Computed values

| compound | space group | method | lowest Γ-point phonon frequency excluding acoustic modes (imaginary reported as negative) [cm⁻¹] |
|---|---|---|---|
| SnGe9 | Imm2 | GFN1-xTB (tight binding) | 43.94 |